Simulation summary

Compound; System; Theory; Highest zone-centre vibration of the computed cell [cm⁻¹]
tungsten disulphide; freestanding sheet; LDA; 442.0